formula; space group; functional; min(CBO, VBO) vs. Si (HSE06) [eV]; VBO relative to Si (HSE06, lowest-energy facet, positive for a VBM below that of Si) [eV]; HSE06 electron injection barrier from silicon at the most stable face [eV]
(001) scheelite-type WBaO4 surface; I41/a, tetragonal; band alignment (HSE06, as a correction to r²SCAN+rVV10); 2.58; 2.61; 2.58